First-principles data

Formula  Space group  Functional  Density of states within about 0.2 eV of the Fermi level [states/eV per atom]
AlZn4Ag5  P4/mmm, No. 123  r2SCAN+SOC  0.224